DFT results

formula & system & method & remark & result \\
\hline
Zr(cyclo[CCHCHCHCH])Cp adsorbed on Si-terminated ZrSi2(021) (axes c < a < b) & - & rev-vdW-DF2 & this method missed its lab check & formation energy referenced to solid Zr and gas-phase CH4 and H2 7.35 eV \\
O-site Cl dopant in low-density a-InGaZnO4 (5.24 g/cc) & at an O site originally bonded to Zn at 1.99 Å, Zn at 2.00 Å, In at 2.05 Å, In at 2.16 Å, Fermi level at the conduction band minimum, against ½Cl2 and ½O2 & HISS & a learned potential made the glass; not checked against measurements; one site in one model; includes a lasting rearrangement of the glass & defect formation energy, q = +1 1.77 eV \\
cyclo[CCCHCHCH] adsorbed on Al/Sc-terminated Al3Sc(111) & - & optB88-vdW//rev-vdW-DF2 & the same calculation in rev-vdW-DF2 missed its lab check & formation energy with CH4(g) and H2(g) as reference states 5.13 eV \\
F_i defect in amorphous In-Ga-Zn oxide, cation ratio In:Ga:Zn = 3:1:1 & mean over 6 sites with 3 In around the defect's anion, Fermi level at the conduction band minimum, against ½F2 & HSE06 hybrid DFT & a learned potential made the glass; not checked against measurements & defect formation energy, q = -1 -2.86 eV \\